According to PBEsol, the (010) surface of RbHg2InTe4 [I222] (8.8 Å film) has a surface energy γ of 0.11 J/m^2. According to LDA, the InCr2Cl6 (11-20) surface [P-31m, #162] (12.4 Å thin film) (remark: doubtful: it includes the strain energy of another functional's geometry) has a surface energy γ of 0.31 J/m^2. According to BEEF-vdW, the NiCaO3 (11-20) surface [R-3c, #167] (10.6 Å thin film) (remark: doubtful: it includes the strain energy of another functional's geometry) has a surface energy γ of 0.86 J/m^2. At the PET-OMat-S (machine-learned potential) level, the SnAuMg2 (110) surface [P4/mmm, #123] (13.8 Å thin film) shows a surface energy γ of 0.59 J/m^2. At the r2SCAN level, the AlSc2Si2 (100) surface [P4/mbm, #127] (19.6 Å thin film) shows a surface energy γ of 1.54 J/m^2. At the WC level, the Al4Mn (110) surface [I4/m, #87] (4.4 Å thin film) (remark: doubtful: it includes the strain energy of another functional's geometry) shows a surface energy γ of 1.57 J/m^2. According to r²SCAN+D3(BJ)-ATM, the (110) surface of Ti4RuAg [P4/mmm] (6.4 Å film) has a surface energy γ of 2.40 J/m^2. At the SevenNet-0 (machine-learned potential) level, the RuNb3Ta2 (010) surface [Cmmm, #65] (13.6 Å thin film) shows a surface energy γ of 2.14 J/m^2. According to r2SCAN, the Cs3BAs2 (110) surface [C2/c, #15] (6.7 Å thin film) has a surface energy γ of 0.19 J/m^2. At the SevenNet-0 (machine-learned potential) level, the CoIrNb (11-20) surface [P63/mmc, #194] (8.4 Å thin film) shows a surface energy γ of 1.41 J/m^2. According to rigid-ion Morse (force field), the TiLi2O3 (010) surface [C2/c, #15] (4.3 Å thin film) has a surface energy γ of 2.24 J/m^2. According to HSE06, the In3Ti3Sc (0001) surface [P63/m, #176] (4.7 Å thin film) (remark: doubtful: it includes the strain energy of another functional's geometry) has a surface energy γ of 1.23 J/m^2. According to MACE-MPA-0 (machine-learned potential), the AuMg2Sr (110) surface [Cmcm, #63] (12.3 Å thin film) has a surface energy γ of 0.64 J/m^2. According to r²SCAN+rVV10, the (100) surface of LuCo2Ge2 [I4/mmm] (3.9 Å film) has a surface energy γ of 2.04 J/m^2. At the r2SCAN level, the CuTi6Te2 (10-10) surface [P-62m, #189] (6.1 Å thin film) shows a surface energy γ of 1.33 J/m^2. According to vdW-DF-cx, the InAg3Mg2 (10-10) surface [P-3m1, #164] (16.2 Å thin film) (remark: doubtful: it includes the strain energy of another functional's geometry) has a surface energy γ of 1.20 J/m^2.